Calculated properties

Q: What does r2SCAN+U give for YNiO4B (P21/c, No. 14)?
A: The largest atomic moment is 1.69 μB, the magnetisation is 0.00 T and the lead of parallel spins over the best other order is -3 meV per magnetic atom.

Q: What does r²SCAN give for Ag2LaBa2 (P21/m, No. 11)?
A: The largest atomic moment is 0.36 μB, the magnetisation is 0.00 T, the size of the spin polarisation at Fermi level is 0.00 % and the lead of parallel spins over the best other order is -123 meV per magnetic atom.

Q: What does r²SCAN give for In2Ir3NiCo (P1, No. 1) (remark: the magnetic order is undecided)?
A: The largest atomic moment is 2.11 μB, the magnetisation is 0.33 T, the size of the spin polarisation at Fermi level is 20 % and the lead of parallel spins over the best other order is 0.0 meV per magnetic atom.

Q: What does r2SCAN+U give for TiCrCuO4 (C2/m, No. 12) (remark: the magnetic order is undecided)?
A: The largest atomic moment is 2.48 μB, the magnetisation is 0.08 T and the lead of parallel spins over the best other order is -2 meV per magnetic atom.